Simulation summary

1. Ag2F5Li3 (Immm): PBE+D3(BJ) (remark: doubtful: it includes the strain energy of another functional's geometry) ΔHf -2.0 eV/atom
2. PdSi2Ti (Pmn21): PET-OMAD-S (machine-learned potential) ΔHf -0.6 eV/atom
3. Pd2Pt2SiGe3 (I4mm): rSCAN (remark: doubtful: it includes the strain energy of another functional's geometry) ΔHf -0.4 eV/atom
4. Cu2P2Zr (P-3m1): PBEsol ΔHf -0.7 eV/atom